With HISS, we obtain for a Ge dangling bond (backed by two Ge and one Si) with N in place of the Ge near the interface of SiO2 on relaxed Si0.25Ge0.75(001) (Si$_{0.25}$Ge$_{0.75}$ side of interface 2, d = 0.5 Å) (remark: one site in one model; not checked against measurements) a passivation reaction energy (negative if exothermic) exchanging atoms with N2 molecules and Ge (Fermi level at mid-gap of Si0.25Ge0.75) of 0.83 eV.